DFT results

Task: estimate the r²SCAN on HSE06 geometries result for Mo on Hf's site in monoclinic HfO2 (P21/c) (charge -3, spin 1/2, about C1 symmetry, nucleus: O with 3 Hf at 2.08 to 2.14 Å, 2.77 Å from the atom with the most spin) (remark: this charge is never the stable one).
Answer: ¹⁷O quadrupolar coupling constant CQ 1.44 MHz and net spin within the atom's Voronoi cell 0.028 electrons

Q: What does r²SCAN on HSE06 geometries give for Au on Si's site in alpha-quartz SiO2 (P3221) (charge +1, spin 1, about C1 symmetry, nucleus: O with 1 Si at 1.65 Å and 1 Au at 1.87 Å, 1.87 Å from the atom with the most spin, the higher in isotropic coupling's size of 2 such)?
A: The ¹⁷O quadrupolar coupling constant CQ is 7.59 MHz and the net spin within the atom's Voronoi cell is 0.320 electrons.